First-principles data

Calculations on N₂H₄ on Ru(0001) + 3.1 Me-amd/nm² precoverage (1.59 nm² cell, Me-amd: N,N'-dimethylacetamidinate) with r²SCAN+rVV10//rev-vdW-DF2 (remark: the same calculation in rev-vdW-DF2 missed its lab check on clean surfaces) yield an adsorption energy (negative if bound) of -0.88 eV.